Calculated properties

Compound  Symmetry  System  Functional  Remark  Result
YNbSe2Te2  P-6m2  -  PBE+D3(BJ)  -  cell volume per atom 26.1 Å3/atom
half-Heusler ScPdSb  F-43m, cubic  -  DFT (PBEsol)  without LO-TO splitting  top zone-centre optical mode 220 cm^-1
trigonal Hg2Zn6S7Se  P3m1, trigonal  +2% (11-20) biaxial strain  HSE06@PBE  -  theoretical min. direct gap 1.482 eV
BiSbSeTe2  -  sheet, +1.5% biaxial strain in its plane  PBE0@PBE  -  theoretical bandgap energy 1.60 eV
rhombohedral ZnSiSb2  R3m, rhombohedral  -  DFT (PBE)  -  electronic density of states near the Fermi level (within about 0.2 eV) 0.225 states/eV per atom; mean Fermi speed 4.490 10⁵ m/s; Hill-averaged shear modulus G_H 17.89 GPa; aggregate Young's modulus Y (VRH) 47.55 GPa; C11 71.85 GPa; C12 46.93 GPa
monoclinic In2Al2PAs3  Cm, monoclinic  -1.6% [010] uniaxial strain  HSE06@PBE  -  theoretical bandgap energy 1.53 eV
rhombohedral nickel carbonate (NiCO3)  R-3c, rhombohedral  +1% [11-20] uniaxial strain  DFT (PBEsol)  doubtful  electron band mass 7.57 m0
HfMo2Si6  C222  -  optB86b-vdW  -  cell volume per atom 14.3 Å3/atom
monoclinic MgCdZn2O4  Pm, monoclinic  -  DFT (PBEsol)  -  formation energy from the elements -1.66 eV atom⁻¹
cubic Ga4Sb3As  P-43m, cubic  -  DFT (PBEsol)  -  cell volume per atom 27.1 Å3/atom
monoclinic GeSi5N8  Pm, monoclinic  shear strain of +2.25% between the [010] and [001] directions  DFT (PBEsol)  -  electron band mass 0.47 m0
trigonal AuAg3In4  P3m1, trigonal  -  DFT (PBE)  doubtful: it includes the strain energy of another functional's geometry  formation energy from the elements 0.04 eV atom⁻¹
CdMg2CuO4  Pmm2  at 6 GPa  PBE+rVV10L  -  electronic density of states near the Fermi level (within about 0.2 eV) 0.233 states/eV per atom
orthorhombic MoW2O9  Cmmm, orthorhombic  +1.5% [001] uniaxial strain  r2SCAN meta-GGA  -  theoretical bandgap energy 0.53 eV
tetragonal TaVS5  I4mm, tetragonal  -  DFT (PBEsol)  -  cell volume per atom 30.9 Å3/atom
orthorhombic MgNbPBr  Pmm2, orthorhombic  -  r2SCAN meta-GGA  doubtful: it includes the strain energy of another functional's geometry  formation energy from the elements -0.25 eV atom⁻¹
V6PtSi  Pm-3  -  PET-OMat-S (machine-learned potential)  -  cell volume per atom 13.4 Å3/atom
tetragonal CaIn2Si2  P4mm, tetragonal  +1.5% [001] uniaxial strain  PET-OMat-S (machine-learned potential)  -  energy difference ΔE with respect to the unstrained lattice 0.828 meV/atom; uniaxial tensile stress (negative in compression) 0.619 GPa
MoSSe  -  nanosheet, under an in-plane biaxial strain of +1.5%  SCAN  -  theoretical min. direct gap 1.491 eV
rhombohedral Zr2Ti3N5  R-3m, rhombohedral  -  r2SCAN meta-GGA  -  electronic density of states near the Fermi level (within about 0.2 eV) 0.383 states/eV per atom
tetragonal Ba2SbI  P4/mmm, tetragonal  -  DFT (PBE)  -  lattice parameter a 5.074 Å; cell length c 7.016 Å; mass per unit volume 4.812 g/cm^3; mean nearest-neighbor separation 3.508 Å; minimum distance from Ba to its nearest neighbors 3.508 Å; maximum distance from Ba to its first-shell neighbors 3.588 Å
trigonal PbSi3C3Sn  P3m1, trigonal  -  DFT (PBEsol)  -  cell volume per atom 15.8 Å3/atom
Mg3Zn2CdO6  Pm  -1.6% uniaxial strain along [010]  DFT (PBEsol)  -  cell volume per atom 12.5 Å3/atom
hexagonal zinc silicon nitride (ZnSiN2)  P-6m2, hexagonal  -  DFT-LDA  -  cell volume per atom 11.2 Å3/atom